Computed values

Crystal, System, Theory, Remark, Nuclear quadrupole coupling constant C_Q of ¹⁷O [MHz], Electric field gradient asymmetry parameter
amorphous InGaZnO₄ generated with a cooling rate of 3 K/ps, "O atom (bonded to 4 In; to 4 In and 1 Zn without the defect; 2.56 Å from the defect) at an O vacancy holding two H (charge +2; as one H on metal and a hydroxyl; the missing O was bonded to 2 In and 1 Ga; nearest metals Ga at 1.9 Å, In at 2.0 Å, In at 2.3 Å, Ga at 3.3 Å and Zn at 3.6 Å)", r²SCAN, "such values missed their lab check; a learned potential made the glass; the sign means little, as η is near 1", 3.25, 0.93